Calculated properties

According to r²SCAN-D4//ωB97X-D3(BJ), the gas-phase dissociative electron attachment e⁻ + SiCl3(NiPr2) → SiCl3 + NiPr2⁻ (remark: not checked against measurements) has a thermochemical threshold E$_{th}$(0 K) of 3.04 eV.
At the r²SCAN-D4//ωB97X-D3(BJ) level, the gas-phase DEA reaction MnCl(CO)2 + e⁻ → Mn(CO)2 + Cl⁻ (remark: not checked against measurements) shows a thermochemical threshold E$_{th}$(0 K) of 0.23 eV.
At the r²SCAN-D4//ωB97X-D3(BJ) level, electron-attachment-induced H$_2$O loss from gas-phase NbCl$_5$(OH$_2$) giving NbCl$_5$⁻ (remark: not checked against measurements) shows a thermochemical threshold E$_{th}$(0 K) of -2.32 eV.
According to PBE0-D3(BJ)//ωB97X-D3(BJ), the gas-phase ion-pair formation e⁻ + PH2F → PH2⁺ + F⁻ + e⁻ (remark: not checked against measurements) has a thermochemical threshold E$_{th}$(0 K) of 11.36 eV.
According to r²SCAN-D4//ωB97X-D3(BJ), the gas-phase dissociative electron attachment e⁻ + CrO2HEt → CrO2Et⁻ (rearranged) + H (remark: not checked against measurements; the double hybrid and the other functionals disagree) has a thermochemical threshold E$_{th}$(0 K) of 0.34 eV.
At the B2GP-PLYP-D3(BJ)//ωB97X-D3(BJ) level, the gas-phase dissociative ionization e⁻ + Co(tBu-dad) → Co + tBu-dad⁺ + 2 e⁻ (tBu-dad: 1,4-di-tert-butyl-1,4-diazabutadiene) (remark: not checked against measurements; a ground state's spin is unsure) shows a thermochemical threshold E$_{th}$(0 K) of 10.46 eV.
At the ωB97M-V//ωB97X-D3(BJ) level, the gas-phase dissociative electron attachment e⁻ + InMe(NHtBu) → InMe⁻ + NHtBu (remark: not checked against measurements) shows a thermochemical threshold E$_{th}$(0 K) of 1.27 eV.
At the ωB97M-V//ωB97X-D3(BJ) level, the gas-phase dissociative ionization e⁻ + SiF3I → SiF2I + F⁺ + 2 e⁻ (remark: not checked against measurements) shows a thermochemical threshold E$_{th}$(0 K) of 24.17 eV.
According to CCSD(T)//ωB97X-D3(BJ), the Cl-loss channel forming WHCl$_3$⁻ in DEA to gaseous WHCl$_4$ (remark: not checked against measurements) has a thermochemical threshold E$_{th}$(0 K) of 0.95 eV.
According to r²SCAN-D4//ωB97X-D3(BJ), the gas-phase ion-pair formation e⁻ + RhI → Rh⁺ + I⁻ + e⁻ (remark: not checked against measurements; an atom's spin-orbit lowering may be too small) has a thermochemical threshold E$_{th}$(0 K) of 7.38 eV.
According to B2GP-PLYP-D3(BJ)//ωB97X-D3(BJ), the gas-phase ion-pair formation e⁻ + Ti(SiH3)(OMe)3 → Ti(SiH3)(OMe)2⁺ (rearranged) + OCH3⁻ + e⁻ (remark: not checked against measurements; a ground state's spin is unsure) has a thermochemical threshold E$_{th}$(0 K) of 9.70 eV.
According to B2GP-PLYP-D3(BJ)//ωB97X-D3(BJ), the gas-phase dissociative ionization e⁻ + Hf(SMe)4 → Hf(SMe)3 + SMe⁺ + 2 e⁻ (remark: not checked against measurements) has a thermochemical threshold E$_{th}$(0 K) of 13.27 eV.